First-principles data

According to PBE0@PBE, a sheet of BiSbSe2Te (two layers, turned 180°, Se over Se) has a calculated smallest direct gap of 2.024 eV.
According to HSE06, an isolated sheet of ordered AlSe0.5S0.5 (bilayer, 0° twist, Se atop Al) has a calculated smallest direct gap of 3.366 eV.
At the HSE06@PBE level, a sheet of MoTe2 (two layers, parallel, Te over Te) shows a calculated smallest direct gap of 1.641 eV.
At the LDA level, an isolated sheet of bismuth telluride (parallel-stacked bilayer with Te directly above non-interfacial Te) shows a calculated smallest direct gap of 0.547 eV.
At the LDA level, an isolated sheet of cadmium iodide (bilayer, 180° twist, I above subsurface I) shows a calculated smallest direct gap of 2.330 eV.
According to HSE06@PBE, an isolated sheet of Bi2Se2Te (bilayer, 0° twist, Se atop Bi) has a calculated smallest direct gap of 1.339 eV.
According to HSE06@PBE, a sheet of In2SeS (two layers, turned 180°, S over In) has a calculated smallest direct gap of 1.908 eV.
At the HSE06@PBE level, an isolated sheet of indium monoselenide (bilayer, 180° twist, Se on top of In) shows a calculated smallest direct gap of 1.717 eV.
According to PBEsol+D3(BJ), an isolated sheet of ordered In0.5Ga0.5Te (bilayer, 180° twist, Te on top of Ga) has a calculated smallest direct gap of 0.975 eV.
According to HSE06@PBE, a sheet of InGaSeTe (two layers, parallel, Se over Te) has a calculated smallest direct gap of 0.709 eV.
At the PBE0@PBE level, an isolated sheet of hafnium diselenide (bilayer, 180° twist, Se on top of Hf) shows a calculated smallest direct gap of 3.029 eV.
According to PBE+D3(BJ), an isolated sheet of tin dioxide (bilayer, parallel stacking, O over O) has a calculated smallest direct gap of 2.856 eV.
According to HSE06, an isolated sheet of MoSeTe (bilayer, 0° twist, Te at the hollow site) has a calculated smallest direct gap of 1.243 eV.
According to HSE06@PBE, an isolated sheet of molybdenum diselenide has a calculated smallest direct gap of 2.126 eV.
According to LDA, a sheet of WS2 (two layers, turned 180°, S over a hollow) has a calculated smallest direct gap of 1.892 eV.
At the optB88-vdW level, an isolated sheet of calcium chloride (parallel-stacked bilayer with Cl directly above non-interfacial Cl) shows a calculated smallest direct gap of 5.840 eV.
At the HSE06@PBE level, an isolated sheet of BiSbSeTe2 (bilayer, 180° twist, Te on top of Te) shows a calculated smallest direct gap of 0.790 eV.
At the GLLB-SC level, an isolated sheet of gallium selenide shows a calculated smallest direct gap of 3.377 eV.
According to HSE06@PBE, a sheet of GaTe has a calculated smallest direct gap of 2.662 eV.
At the HSE06@PBE level, an isolated sheet of tin diselenide (bilayer, 0° twist, Se atop Sn) shows a calculated smallest direct gap of 1.384 eV.
At the LAK level, an isolated sheet of SSeW (bilayer, 180° twist, S on top of Se) shows a calculated smallest direct gap of 1.262 eV.
According to rev-vdW-DF2, an isolated sheet of BiSbSe3 has a calculated smallest direct gap of 1.091 eV.
At the vdW-DF-C09 level, an isolated sheet of MoSSe (bilayer, 0° twist, S at the hollow site) shows a calculated smallest direct gap of 1.060 eV.
According to LDA (VWN), an isolated sheet of indium monotelluride has a calculated smallest direct gap of 1.602 eV.